First-principles data

crystal & case & functional & adiabatic ionization energy [eV] \\
\hline
gaseous SI2 & name: sulfur diiodide & B2GP-PLYP-D3(BJ)//ωB97X-D3(BJ) & 8.60 \\